Simulation summary

| compound | case | theory | remark | result |
|---|---|---|---|---|
| HF(ads) on a-HfO2, OH site density 6.7 /nm² | 0.84 intact molecules per nm² | ωB97M-V//r2SCAN+rVV10 | not checked against measurements; partly dissociated, with a bond stretched by over 18%; one small patch, and a learned potential made the glass; at best metastable, as a reacted form is lower in r2SCAN+rVV10 | E_ads (negative for stable adsorption) -0.81 eV |
| reaction CF3CH2CHF2(g) → CF3CH2CHF(g) + F(g) | parent molecule: 1,1,1,3,3-pentafluoropropane | r2SCAN-D4//ωB97X-D3(BJ) | not checked against measurements | bond strength (BDE, 0 K) 4.92 eV |
| gaseous TeMe(iPr) | - | PBE0-D3(BJ) | - | minimum Te-C distance from the central atom to a ligand 2.137 Å; upper end of the range of central Te to ligand C distances 2.165 Å; central Te atomic charge from intrinsic atomic orbitals 0.24 e; Q_Bader of the central Te 0.38 e |
| interstitial Ru atom in hydrogenated amorphous silicon containing 10 at.% hydrogen | charge state +1, EF at midgap, averaged over the lowest-energy site of each cell | r2SCAN+rVV10 on r2SCAN geometries | not checked against measurements; a learned potential made the glass; an electronic state is unsure; charge or spin leaves the guest in some cells; the glass settled further in some cells | solution energy referenced to bulk Ru -0.22 eV; E_sol (ref. free Ru atom) -6.89 eV |
| dissociation of adsorbed CCHCHCHCO into adsorbed CCHCHCHC and O on O-precovered Rh(111) (7.9 O atoms per nm²) | cell cross-section 1.01 nm^2 | harmonic transition-state theory on RPBE//rev-vdW-DF2 | the layer rearranges into a higher form than its reference, and a lower one may exist; the barrier may be too high, as the path starts above the reactants' lowest state; the search may have missed a lower arrangement of the layer | base-10 logarithm of the forward reaction rate constant in s⁻¹ at 200 °C -6.6; base-10 logarithm of the forward reaction rate constant in s⁻¹ at 300 °C -3.2; base-10 logarithm of the forward reaction rate constant in s⁻¹ at 400 °C -0.7; log10 of the site-normalized backward rate constant in s⁻¹ at unit coverages, 300 °C 2.3 |
| 2H-WS2 (space group P63/mmc) with P replacing 1% of the S atoms (3.7×10²⁰ cm⁻³) | neutral impurities arranged periodically in the bulk layered host, at the pure host's r2SCAN+rVV10 lattice constants | r2SCAN+rVV10 | not checked against measurements | average linear lattice expansion if the cell were free to relax -0.092 %; (c − c₀)/c₀ expected on cell optimisation -0.457 %; strain normal to the c axis if the cell were allowed to relax 0.091 %; doping-induced linear strain coefficient β (ε = βN) -2.50 Å³; calculated band gap change due to dopant-induced lattice strain alone -0.025 eV |
| reorganized amorphous Al2O3 surface with fluorine after HF adsorption to a coverage of 5.4 nm⁻² | reaction HF(g) → HF(surface, split or whole), 1.11 nm^2 surface supercell | rev-vdW-DF2//r2SCAN+rVV10 | not checked against measurements; a rebuilt layer, which a real surface needn't reach; one patch of a glass that a learned potential made | ΔEr averaged over coverage from 0 to this value -1.22 eV; mean ΔE_rxn from 3.6 nm⁻² up to this coverage -1.13 eV |
| solid Al2I6 | molecular crystal, space group P21/c, 2 formula units per primitive cell | r2SCAN-D4//rev-vdW-DF2 | the same calculation in rev-vdW-DF2 missed its lab check on differences between like compounds; melting and decomposition are ignored; a very soft mode may overstate the entropy and pressure | vapour pressure at 25 °C expressed as log₁₀(p/Pa) 0.7; vapour pressure at 125 °C expressed as log₁₀(p/Pa) 4.6; vapour pressure at 175 °C expressed as log₁₀(p/Pa) 5.9; vapour pressure at 225 °C expressed as log₁₀(p/Pa) 6.9; T_subl at p_sat = 1 Torr 327 K |